ScOs2 (space group P63/mmc), Hf substituting for Sc, 1 in 12 by PET-MAD-S 1.6 (machine-learned potential) → substitutional energy 0.0 eV